Q: What does DFT-r2SCAN give for La2CuOsSi6 (space group Amm2)?
A: The mean separation ⟨d⟩ between osmium and its 5 closest neighbors is 2.375 Å.